Calculated properties

1. NaGeH3 in P21/m: DFT-r2SCAN average bond length from Na to its 9 closest atoms 2.626 angstrom